{"compound": "diniobium pentoxide (Nb₂O₅)", "space_group": "No. 2", "method": "r2SCAN+D3(BJ)", "hole eff. mass (directional harmonic avg.) [m_0]": 2.607}
{"compound": "C₂H₈N₄O₃", "space_group": "No. 14", "method": "TASK", "remark": "doubtful", "hole eff. mass (directional harmonic avg.) [m_0]": 6.729}
{"compound": "InAu₃O₆", "space_group": "No. 2", "method": "SCAN+rVV10", "hole eff. mass (directional harmonic avg.) [m_0]": 1.681}
{"compound": "Mg₃HgS₃Se", "space_group": "No. 38", "system": "on the lattice of Cd3HgS3Se", "method": "PBEsol+U", "hole eff. mass (directional harmonic avg.) [m_0]": 0.424}
{"compound": "beta-Ge3N4", "space_group": "P63/m", "system": "+1% biaxial strain in the (11-20) plane", "method": "HSE06", "remark": "doubtful", "hole eff. mass (directional harmonic avg.) [m_0]": 2.542}
{"compound": "BiGaCl6", "space_group": "R-3", "method": "r2SCAN", "remark": "doubtful", "hole eff. mass (directional harmonic avg.) [m_0]": 1.539}
{"compound": "RbBrI₆", "space_group": "No. 166", "method": "HLE16", "hole eff. mass (directional harmonic avg.) [m_0]": 2.334}
{"compound": "C4H4O2", "space_group": "P21", "system": "at 1.5 GPa", "method": "SOGGA11", "remark": "doubtful", "hole eff. mass (directional harmonic avg.) [m_0]": 3.255}
{"compound": "silver tetrathioarsenate (Ag₃AsS₄)", "space_group": "No. 31", "system": "+2% biaxial strain in the (100) plane", "method": "r2SCAN", "hole eff. mass (directional harmonic avg.) [m_0]": 0.910, "strain energy [meV atom⁻¹]": 4.240, "mean in-plane normal stress in the tension-positive convention [GPa]": 1.533}
{"compound": "LaBiCu₂O₄", "space_group": "No. 164", "system": "on the lattice of LaYCu2O4", "method": "GAM", "hole eff. mass (directional harmonic avg.) [m_0]": 2.228, "arithmetic mean of the Voigt and Reuss shear moduli [GPa]": 19.53, "modulus of elasticity (Hill average) [GPa]": 55.49, "second-order elastic constant C11 [GPa]": 157.5, "second-order elastic constant C12 [GPa]": 79.20}
{"compound": "MgZnSe₂", "space_group": "No. 156", "method": "PBEsol", "hole eff. mass (directional harmonic avg.) [m_0]": 0.344, "arithmetic mean of the Voigt and Reuss shear moduli [GPa]": 19.18, "modulus of elasticity (Hill average) [GPa]": 51.55, "second-order elastic constant C11 [GPa]": 82.41, "second-order elastic constant C12 [GPa]": 43.35}
{"compound": "C12H10N2Te2", "space_group": "P1", "method": "HSE06+D3", "remark": "doubtful", "hole eff. mass (directional harmonic avg.) [m_0]": 6.518}
{"compound": "RuAgF₆", "space_group": "No. 148", "system": "+2.4% uniaxial strain along [0001]", "method": "PBEsol", "remark": "doubtful", "hole eff. mass (directional harmonic avg.) [m_0]": 3.431}
{"compound": "Mg2CdAs2O8", "space_group": "P-1", "system": "on the lattice of Mg2CuAs2O8", "method": "PBEsol", "hole eff. mass (directional harmonic avg.) [m_0]": 2.553}
{"compound": "t-hafnium(IV) oxide", "system": "+1.6% uniaxial strain along [110], other dimensions held", "method": "AK13", "remark": "doubtful", "hole eff. mass (directional harmonic avg.) [m_0]": 1.697}
{"compound": "Li₂PbGeS₃Se", "space_group": "No. 9", "method": "WC", "remark": "doubtful", "hole eff. mass (directional harmonic avg.) [m_0]": 0.686}